CsLi2Cu2Br6 (C2/m)
functional: r2SCAN+U+rVV10
intraband plasma frequency: 1.43 eV
Fermi-surface rms average of vF: 4.33 ×10⁵ m/s
figure of merit ρ0λ: 104 ×10⁻¹⁶ Ω m²
plasma frequency along the direction where it is lowest: 0.04 eV
maximum Drude plasma frequency: 2.47 eV
figure of merit ρλ along the optimal transport axis: 34.9 ×10⁻¹⁶ Ω m²

Ni8RuRh2 (C2/m)
functional: DFT (r2SCAN)
intraband plasma frequency: 4.02 eV
Fermi-surface rms average of vF: 2.66 ×10⁵ m/s
figure of merit ρ0λ: 10.1 ×10⁻¹⁶ Ω m²
plasma frequency along the direction where it is lowest: 3.87 eV
maximum Drude plasma frequency: 4.21 eV
figure of merit ρλ along the optimal transport axis: 9.04 ×10⁻¹⁶ Ω m²

CoIr3 (R-3m)
functional: DFT (r2SCAN)
intraband plasma frequency: 7.83 eV
Fermi-surface rms average of vF: 5.96 ×10⁵ m/s
figure of merit ρ0λ: 5.23 ×10⁻¹⁶ Ω m²
plasma frequency along the direction where it is lowest: 6.21 eV
maximum Drude plasma frequency: 8.52 eV
figure of merit ρλ along the optimal transport axis: 4.52 ×10⁻¹⁶ Ω m²

La3NiSi3 (Imm2)
functional: DFT (r2SCAN)
intraband plasma frequency: 1.85 eV
Fermi-surface rms average of vF: 2.21 ×10⁵ m/s
figure of merit ρ0λ: 35.5 ×10⁻¹⁶ Ω m²
plasma frequency along the direction where it is lowest: 1.01 eV
maximum Drude plasma frequency: 2.41 eV
figure of merit ρλ along the optimal transport axis: 23.0 ×10⁻¹⁶ Ω m²